First-principles data

- amorphous Ga2O3, Ga atom (bonded to 4 O at 1.83 to 1.85 Å), defect-free, quenched sample 8: HSE06 on r²SCAN geometries (remark: such values missed their lab check; a learned potential made the glass) ⁷¹Ga NMR quadrupolar coupling parameter C_Q 15.2 MHz
- a-GaZnO (Ga:Zn = 1:1), Ga atom (bonded to 4 O; to 5 O without the defect; 3.09 Å from the defect) at an O vacancy holding one H (charge +1; as H on metal; the missing O was bonded to 1 Ga and 3 Zn; nearest metals Ga at 1.9 Å, Zn at 2.1 Å, Zn at 2.7 Å, Ga at 2.8 Å and Zn at 3.1 Å): LAK on r²SCAN geometries (remark: such values missed their lab check; a learned potential made the glass) ⁷¹Ga NMR quadrupolar coupling parameter C_Q 25.0 MHz
- a-In–Ga–Zn–O with cation ratio In:Ga:Zn = 2:3:1, Ga atom (bonded to 5 O; 2.96 Å from the defect) at interstitial H (charge +1; as a hydroxyl; nearest metals Ga at 2.3 Å, Zn at 2.5 Å, In at 2.6 Å, Ga at 3.0 Å and In at 3.2 Å): DFT (r2SCAN) (remark: such values missed their lab check; a learned potential made the glass) ⁷¹Ga NMR quadrupolar coupling parameter C_Q 31.4 MHz, asymmetry ηQ of the quadrupole coupling tensor 0.38
- amorphous In-Ga oxide (In:Ga = 1:2), Ga atom (bonded to 4 O; 3.95 Å from the defect) (the lower in coupling of 2 such) at interstitial H (charge -1; as a hydroxyl; nearest metals Ga at 2.5 Å, In at 2.7 Å, Ga at 3.1 Å, In at 3.2 Å and Ga at 3.2 Å): DFT (r2SCAN) (remark: such values missed their lab check; a learned potential made the glass; the structure isn't a minimum in HSE06; metals trap two of the electrons, and in HSE06 such forms are almost never as stable as charge +1; includes a lasting rearrangement of the glass) ⁷¹Ga NMR quadrupolar coupling parameter C_Q 13.6 MHz, asymmetry ηQ of the quadrupole coupling tensor 0.65